Simulation summary

1. LiAg2NbS4 [P-42m]: r2SCAN meta-GGA calculated E_gap 1.73 eV